Within HSEsol, Al6 As4 Bi1 Sb1 (No. 21) (remark: doubtful: it includes the strain energy of another functional's geometry) is found to have an excess enthalpy over a mechanical mixture of I-4m2 Al3As2Bi and I-4m2 Al3As2Sb of 0.573 meV per atom.